## P in fcc Cu (at the Σ7 (321)[-111] STGB), occupying Cu lattice sites, 1.05 solutes per nm²
r2SCAN meta-GGA results
shortest P-Cu contact: 2.27 Å
Q_Bader of solute P: -0.58 e
normal expansion relative to the clean grain boundary: -0.02 Å